DFT results

- AlCuNiIr (space group No. 216): r²SCAN+rVV10 density of states N(E) averaged over approximately E_F ± 0.2 eV 0.429 states/eV per atom, avg. Fermi velocity v_F 4.734 10⁵ m/s
- RhCo4 (space group No. 87): r²SCAN density of states N(E) averaged over approximately E_F ± 0.2 eV 0.784 states/eV per atom, spin polarization near E_F -64.01 %, highest spin moment of any atom 2.018 Bohr magnetons
- SrNiGe3 (space group I4mm): vdW-DF3-opt2 density of states N(E) averaged over approximately E_F ± 0.2 eV 0.352 states/eV per atom
- Zr2CO (space group No. 166), -1% [0001] uniaxial strain: r²SCAN density of states N(E) averaged over approximately E_F ± 0.2 eV 0.278 states/eV per atom, avg. Fermi velocity v_F 6.964 10⁵ m/s, orientationally averaged unscreened plasma frequency 5.888 eV, Drude ħω_p (ab-plane component) 6.733 eV, intraband plasma energy for polarisation parallel to the c axis 3.656 eV, bulk resistivity × MFP, directional mean 12.31 10⁻¹⁶ Ω m²
- Sn2Au (space group No. 58): GGA-PBEsol density of states N(E) averaged over approximately E_F ± 0.2 eV 0.335 states/eV per atom
- WAlCN (space group No. 156): GGA-PBEsol density of states N(E) averaged over approximately E_F ± 0.2 eV 0.248 states/eV per atom, avg. Fermi velocity v_F 3.963 10⁵ m/s, G_Hill 68.29 GPa, Hill-averaged Young's modulus 185.8 GPa, elastic tensor component C11 354.9 GPa, elastic tensor component C12 161.3 GPa
- NiBaSe3 (space group No. 194): TASK density of states N(E) averaged over approximately E_F ± 0.2 eV 0.607 states/eV per atom
- TaZr5 (space group No. 189), at the lattice parameters of Ti5Ta: HSE (remark: doubtful: differences from other cells or methods may come from unequal k-meshes, smearings or other settings) density of states N(E) averaged over approximately E_F ± 0.2 eV 0.855 states/eV per atom